DFT results

Formula, Symmetry, System, Theory, Remark, Result
cubic boron arsenide, No. 216, "Ni replacing B, defects of charge +1 at 1 × 10²⁰ cm⁻³, no scattering by free electrons or holes", PBEsol (partly with r2SCAN force constants) + T-matrix and Boltzmann transport, "the same calculation in r2SCAN missed its lab check on dopants that give free carriers; rough, as its electronic state depends on the k-points; the force constants are rough; sensitive to a small gap between the defect's levels", mean phonon-defect scattering rate from the force-constant change alone (1.5 THz) 5.8 ns⁻¹; mean phonon-defect scattering rate from the force-constant change alone (2 THz) 34 ns⁻¹; mean phonon-defect scattering rate from the force-constant change alone (3 THz) 190 ns⁻¹; mean phonon-defect scattering rate from the force-constant change alone (4 THz) 110 ns⁻¹; mean phonon-defect scattering rate from the force-constant change alone (6 THz) 66 ns⁻¹; mean phonon-defect scattering rate from the force-constant change alone (8 THz) 67 ns⁻¹
beta-silicon nitride, No. 176, "Sr replacing Si, 1×10²⁰ cm⁻³ defects in the -2 charge state, Sr displaced on relaxation into an interstitial–vacancy-like pair, without phonon–carrier scattering", HSE06 (partly with r2SCAN force constants) + T-matrix and Boltzmann transport, the same calculation in r2SCAN missed its lab check on dopants that give free carriers; the defect's scattering is probably a little low; this method makes the pure crystal's conductivity far too high, mean phonon-defect scattering rate from the force-constant change alone (2 THz) 1.7 ns⁻¹; mean phonon-defect scattering rate from the force-constant change alone (3 THz) 22 ns⁻¹; mean phonon-defect scattering rate from the force-constant change alone (4 THz) 90 ns⁻¹; mean phonon-defect scattering rate from the force-constant change alone (6 THz) 190 ns⁻¹; mean phonon-defect scattering rate from the force-constant change alone (8 THz) 220 ns⁻¹; mean phonon-defect scattering rate from the force-constant change alone (12 THz) 200 ns⁻¹
4H-silicon carbide, -, "F at an interstitial site, 4H, q = +1, without phonon-carrier scattering, n_def = 1×10²⁰ cm⁻³", HSE06 (partly with r2SCAN force constants) + T-matrix and Boltzmann transport, "the same calculation in r2SCAN missed its lab check on dopants that give free carriers; the defect's scattering is probably a little low; rough, as an atom is too loosely held to be harmonic", mean phonon-defect scattering rate from the force-constant change alone (2 THz) 0.059 ns⁻¹; mean phonon-defect scattering rate from the force-constant change alone (3 THz) 0.71 ns⁻¹; mean phonon-defect scattering rate from the force-constant change alone (4 THz) 35 ns⁻¹; mean phonon-defect scattering rate from the force-constant change alone (6 THz) 35 ns⁻¹; mean phonon-defect scattering rate from the force-constant change alone (8 THz) 100 ns⁻¹; mean phonon-defect scattering rate from the force-constant change alone (12 THz) 67 ns⁻¹
indium gallium zinc oxide, No. 160, "Au replacing Zn, ordered model, q = +1, n_def = 1×10²⁰ cm⁻³, without phonon-carrier scattering", r2SCAN + T-matrix and Boltzmann transport, "this method missed its lab check on dopants that give free carriers; the defect's scattering is probably a little low; the real, disordered material conducts heat much less well", mean phonon-defect scattering rate from the force-constant change alone (1.5 THz) 1.9 ns⁻¹
zinc-blende ZnSe, F-43m, "Si on Zn's site, charge +2, no free-carrier scattering, 1e20 defects/cm³", HSE06 (partly with r2SCAN force constants) + T-matrix and Boltzmann transport, the same calculation in r2SCAN missed its lab check on dopants that give free carriers; the defect's scattering is probably a little low, mean phonon-defect scattering rate from the force-constant change alone (0.5 THz) 0.028 ns⁻¹; mean phonon-defect scattering rate from the force-constant change alone (1 THz) 0.60 ns⁻¹; mean phonon-defect scattering rate from the force-constant change alone (1.5 THz) 11 ns⁻¹; mean phonon-defect scattering rate from the force-constant change alone (2 THz) 73 ns⁻¹; mean phonon-defect scattering rate from the force-constant change alone (3 THz) 56 ns⁻¹
cubic boron phosphide, -, "Cu replacing B, defects of charge -2 at 1 × 10²⁰ cm⁻³, no scattering by free electrons or holes", HSE06 (partly with r2SCAN force constants) + T-matrix and Boltzmann transport, "the same calculation in r2SCAN missed its lab check on dopants that give free carriers; from a small supercell, whose images affect the defect strongly", mean phonon-defect scattering rate from the force-constant change alone (1.5 THz) 0.046 ns⁻¹; mean phonon-defect scattering rate from the force-constant change alone (2 THz) 0.15 ns⁻¹; mean phonon-defect scattering rate from the force-constant change alone (3 THz) 0.78 ns⁻¹; mean phonon-defect scattering rate from the force-constant change alone (4 THz) 2.9 ns⁻¹; mean phonon-defect scattering rate from the force-constant change alone (6 THz) 51 ns⁻¹; mean phonon-defect scattering rate from the force-constant change alone (8 THz) 130 ns⁻¹
gallium(III) arsenide, -, "Ta replacing Ga, defects of charge +2 at 1 × 10²⁰ cm⁻³, no scattering by free electrons or holes", HSE06 (partly with r2SCAN force constants) + T-matrix and Boltzmann transport, "the same calculation in r2SCAN missed its lab check on dopants that give free carriers; the defect's scattering is probably a little low; from a small supercell, whose images affect the defect strongly", mean phonon-defect scattering rate from the force-constant change alone (0.5 THz) 0.064 ns⁻¹; mean phonon-defect scattering rate from the force-constant change alone (1 THz) 1.4 ns⁻¹; mean phonon-defect scattering rate from the force-constant change alone (1.5 THz) 11 ns⁻¹; mean phonon-defect scattering rate from the force-constant change alone (2 THz) 52 ns⁻¹; mean phonon-defect scattering rate from the force-constant change alone (3 THz) 51 ns⁻¹; mean phonon-defect scattering rate from the force-constant change alone (4 THz) 42 ns⁻¹
C, Fd-3m, "interstitial Ar, neutral, 1e20 defects/cm³", r2SCAN + T-matrix and Boltzmann transport, this method missed its lab check, mean phonon-defect scattering rate from the force-constant change alone (4 THz) 0.11 ns⁻¹; mean phonon-defect scattering rate from the force-constant change alone (6 THz) 0.63 ns⁻¹; mean phonon-defect scattering rate from the force-constant change alone (8 THz) 2.9 ns⁻¹; mean phonon-defect scattering rate from the force-constant change alone (12 THz) 24 ns⁻¹; mean phonon-defect scattering rate from the force-constant change alone (16 THz) 91 ns⁻¹; mean phonon-defect scattering rate from the force-constant change alone (24 THz) 150 ns⁻¹
beta-gallia, No. 12, "Al at an interstitial site, defects of charge +3 at 1 × 10²⁰ cm⁻³, no scattering by free electrons or holes", HSE06 (partly with r2SCAN force constants) + T-matrix and Boltzmann transport, the same calculation in r2SCAN missed its lab check on dopants that give free carriers; the defect's scattering is probably a little low, mean phonon-defect scattering rate from the force-constant change alone (1.5 THz) 25 ns⁻¹; mean phonon-defect scattering rate from the force-constant change alone (2 THz) 110 ns⁻¹; mean phonon-defect scattering rate from the force-constant change alone (3 THz) 240 ns⁻¹; mean phonon-defect scattering rate from the force-constant change alone (4 THz) 180 ns⁻¹; mean phonon-defect scattering rate from the force-constant change alone (6 THz) 180 ns⁻¹